Simulation summary

crystal, system, theory, remark, result
reaction SiH4* → SiH3* + H* on Si-terminated IrSi(011) (axes b < a < c) precovered with 2.5 CH2CHCH2 per nm², periodic surface cell of 1.57 square nanometres, RPBE//rev-vdW-DF2, any barrier to entering the layer is left out, energy of the transition state relative to the gas-phase reactant 0.77 eV
"β-phase Si3N4(0001) with mixed surface termination, 6.0 NH2 plus 6.0 NH per nm²", "etch step (*N)2(*NH)Si(NH2) + HF(g) → (*N)(*NH)SiF(NH2) + *NH (HF breaking the Si-N back bond (to *N)), in-plane supercell area: 1.50 nm2", r²SCAN+rVV10, this method missed its lab check on barriers; a higher saddle may lie on the way, reverse barrier 1.20 eV